DFT results

We ran DFT (PBE) on BiLu3N (space group Pm-3m) and found that its formation enthalpy is -0.8 eV atom⁻¹.

We ran PBEsol+DMFT at 1200 K on Co3MgCu2O8 (space group R-3m) (double counting: following, kelvin: 1200) and found that its smaller of the magnetic-ion shares of the valence and conduction band edge states in DMFT, taken as 0 when no gap exists or a wide band sets it is 0.0 %.